DFT (r2SCAN) run on fcc Cu Σ7 (321)[-111] symmetrical tilt boundary containing O, most energetically favourable site, 1 impurity atom per 0.96 nm² finished: shortest O-Cu distance from the solute = 1.96 Å, Bader charge of the O solute = -1.10 e, Voronoi volume of the O solute = 9.3 Å³